Calculated properties

initially bare monoclinic HfO2(-111), after adding 10.7 HF per nm², one impact of a neutral 25 eV Ar atom, perpendicular impact, aimed 1.26 Å laterally from a H atom 0.3 Å beneath the top and 1.79 Å from a F atom 0.2 Å beneath the top, 0 K slab, at the instant of greatest force on the projectile / DFT-r2SCAN (remark: not checked against measurements; one trajectory, not a mean) / potential energy U, with U = 0 for the slab at rest and the projectile infinitely far away 9.59 eV